tetragonal stannous fluoride, (001) biaxial strain, ε = +2%; PBEsol; strain perpendicular to the (001) plane: -0.964 %
CdHgSe2 [P-4m2], -1.5% biaxial strain in the (001) plane; PBE; strain perpendicular to the (001) plane: 2.105 %